Computed values

Q: What does ωB97M-V//ωB97X-D3(BJ) give for gaseous ReMe⁻ (sextet, anion of: methylrhenium) (remark: the quartet is spin-contaminated, so the true gap may differ much)?
A: The electronic energy of the quartet relative to the sextet is 0.57 eV.

Q: What does B3LYP-D4/C-PCM give for the transition state in the aqueous oxidation of the Ge-H bond of GeH(GeH3)2-H (a cluster model of germanium) by HO2⁻ (no further explicit waters, etchant at 1 mol/L, one-step oxidation; at this point: Ge-O forms, H-O forms, Ge-H breaks and O-O breaks)?
A: The Ge-H distance (bond to the leaving group) is 1.680 Å, the magnitude of the imaginary frequency is 769 cm-1, the Ge-O distance (forming bond) is 2.764 Å and the angle between the forming bond and the bond to the leaving group is 17 degrees.

Task: estimate the r²SCAN result for aluminum oxide (Al2O3) (R-3c) (corundum phase, under isotropic tensile stress).
Answer: strain energy (at 0.8% mean linear strain) 3.8 meV/atom, strain energy (at 2% mean linear strain) 23.2 meV/atom, strain energy (at 4% mean linear strain) 87.5 meV/atom, strain energy (at 6% mean linear strain) 186.0 meV/atom and strain energy (at 8% mean linear strain) 312.5 meV/atom

Q: What does PBE0-D3(BJ)//ωB97X-D3(BJ) give for the gas-phase dissociative electron attachment e⁻ + SiMe(OEt) → Si(OEt) + CH3⁻ (remark: not checked against measurements)?
A: The thermochemical threshold energy at 0 K is 3.13 eV.

Task: estimate the r2SCAN+rVV10 on rescaled rev-vdW-DF2 geometries result for a layer of atomic N on the Mo(110) surface (10.7 N atoms/nm²) (remark: the same calculation in rev-vdW-DF2 missed its lab check on pure metals).
Answer: mean adsorption energy per N atom (N taken from gaseous NH3 minus 3/2 H2, negative if exothermic) -0.48 eV

Task: estimate the r²SCAN result for Os(Ga) in alpha-gallium nitride (net spin moment: 1 μB for charge +2, 0 μB for charge +1) (remark: such barriers missed their lab check, and real ones can be far lower).
Answer: classical capture barrier from the configuration-coordinate curves (electron capture at charge +2) 0.88 eV, Marcus capture barrier (electron capture at charge +2) 0.89 eV and Marcus capture barrier (hole capture at charge +1) 0.02 eV

Q: What does ωB97X-D3(BJ) give for the transition state of the gas-phase reaction Al(CH3CH(CH3)O)(CH3)2 + Si(CH3)(OSiH3)3 → Al(CH3)3 + Si(OSiH3)3(OCH(CH3)2) (singlet path; second reactant: a molecular model of a methyl; surface modeled: a low-k organosilicate) (remark: another of the model's groups binds in the highest saddle, which may lie too low)?
A: The magnitude of the imaginary frequency is 71 cm-1, the Al-H distance (additional bond between the two reactants) is 1.91 Å, the Al-H Mayer bond order (additional bond between the two reactants) is 0.17 and the total Hirshfeld charge on the first reactant's atoms is 0.13 e.

Task: estimate the harmonic transition-state theory on RPBE//rev-vdW-DF2 result for H atom transfer from adsorbed SiHI3 to the Si-terminated (112) surface of tetragonal MoSi2, leaving SiI3* (remark: a pose with a barely broken bond is lower; further bonds break past the saddle; the reactant is unbound in this method, so this means little).
Answer: log10 of the forward rate constant in s⁻¹ (200 °C) 11.4, log10 of the forward rate constant in s⁻¹ (300 °C) 11.8 and log10 of the forward rate constant in s⁻¹ (400 °C) 12.0

Task: estimate the HSE06 on r2SCAN geometries result for P substituting for Si at the 90° Si-core basal Shockley partial in silicon carbide (SiC) (P63mc) (4H polytype, Burgers vector 1/3⟨1-100⟩, line along ⟨11-20⟩, glide plane (0001), core structure: glide set, with the double-period reconstruction, one defect per 12.3 Å of line) (remark: the same calculation in r2SCAN missed its lab check in Si).
Answer: binding energy to the dislocation (positive if they attract, charge +1) 0.70 eV

Task: estimate the HSE06-D3(BJ)//r2SCAN+rVV10 with a ωB97M-V cluster correction result for the reaction N-SiH3* + NH2 → N-SiH2* + NH3 (hydrogen abstraction by a radical; following N-H* + SiH3(NiPr2) → N-SiH3* + HNiPr2; the grafted Si is bonded to one NH of the surface) on β-phase Si3N4(0001) at coverages of 6.0 NH2 nm⁻² and 6.0 NH nm⁻² (lateral cell size 1.50 nm²) (remark: not checked against measurements).
Answer: reaction energy (from the separated reactants to the separated products) -0.85 eV, reaction energy (from the separated reactants to the adsorbed products, before desorption) -1.01 eV and desorption energy of the gaseous product 0.16 eV

Task: estimate the r2SCAN+rVV10 result for the reaction O-Si(OEt)3* + H → O-Si(OEt)2(OCHMe)* + H2 (hydrogen abstraction by a radical; following O-H* + Si(OEt)4 → O-Si(OEt)3* + EtOH; the grafted Si is bonded to one O of the surface) on α-cristobalite SiO2(101) surface with 4.9 single silanol groups/nm² (lateral cell size 1.63 nm²).
Answer: highest occupied level of the slab (after the step, with any gaseous product gone, relative to vacuum) -4.49 eV, lowest unoccupied level of the slab (after the step, with any gaseous product gone, relative to vacuum) -1.42 eV and change in the cell's outward dipole (after the step, with any gaseous product gone, from the surface before the step) -0.13 e Å

Q: What does DD-r2SCAN give for As(Hf) in monoclinic hafnia (ground-state configuration in each charge state) (remark: not checked against measurements)?
A: The lowest principal value of the elastic dipole (positive if it expands the crystal) (charge +1, Fermi level at the valence band top) is -20.1 eV, the middle principal value of the elastic dipole (positive if it expands the crystal) (charge +1, Fermi level at the valence band top) is -6.3 eV and the highest principal value of the elastic dipole (positive if it expands the crystal) (charge +1, Fermi level at the valence band top) is 3.5 eV.

Task: estimate the r²SCAN result for an H atom (neighbours Ga at 1.64 Å (which has 4 O), Zn at 1.92 Å (4 O); nearest O at 2.42 and 2.48 Å) at interstitial H (charge -1; as H on metal; nearest metals Ga at 1.6 Å, Zn at 1.9 Å, Ga at 2.5 Å, Zn at 3.2 Å and Zn at 3.5 Å) in amorphous In-Ga-Zn-O (In:Ga:Zn = 1:3:6) (remark: such values missed their lab check, which had only other elements; a learned potential made the glass; usually not the lowest form at this charge).
Answer: quadrupole coupling C_Q of ²H 0.048 MHz and field-gradient asymmetry η 0.73

Q: What does rev-vdW-DF2 give for an ordered monolayer of the phosphonic acid C11H25O3P (R-PO(OH)2 → RPO3H* + ½ H2, R = undecyl) on bare Cu(111) surface (surface density 3.64 molecules per nm², 1 in each cell) (remark: this kind of calculation missed its lab check)?
A: The monolayer thickness (from the uncoated surface's top atom to the molecules', not counting H) is 11.8 Å.

Task: estimate the r2SCAN+rVV10//rev-vdW-DF2 result for atomic I adsorbed on Si-terminated TaSi2(10-12) precovered with 6.5 I per nm² (lateral cell area: 1.53 nm²) (remark: the same calculation in rev-vdW-DF2 missed its lab check on clean surfaces; the surface itself rearranges; the search may have missed a lower arrangement of the layer).
Answer: change in adsorption energy from the clean surface (positive if weaker) 1.57 eV

Q: What does r2SCAN+rVV10 give for the reaction N-AlMe(OiPr)* + NH2 → N-AlMe(OCMe2)* + NH3 (hydrogen abstraction by a radical; following N-H* + AlMe2(OiPr) → N-AlMe(OiPr)* + CH4; the grafted Al is bonded to one N and one NH2 of the surface) on AlN(10-10) with every surface Al capped by one NH2 and every surface N by one H (lateral cell size 0.93 nm²)?
A: The zero-point correction to the reaction energy (from the separated reactants to the separated products) is 0.03 eV.